Q: What does r²SCAN+rVV10 on rescaled r²SCAN geometries give for Br at a vacancy trap on the Mo sublattice of molybdenum nitride MoN [Pnma] (Br in a Mo vacancy surrounded by 5 Mo and 6 N, N host atoms displaced from ideal sites, vacancy creation included, Br supplied by HBr decomposition to H₂, removed Mo to pure Mo) (remark: not checked against measurements; the defect's cell may have distorted, which slightly raises its energy; the small cell strains the trapped impurity, raising its energy)?
A: The solution energy without ZPE correction is 7.03 eV and the ZPE-corrected solution energy (ZPE from r2SCAN) is 7.05 eV.

Q: What does RPBE on r²SCAN geometries give for a substitutional Ag impurity at the Si site (AgSi) in C₂SiTi₃ [P6₃/mmc] (remark: not checked against measurements)?
A: The solution energy of Ag relative to bulk Ag and bulk Si is 1.53 eV.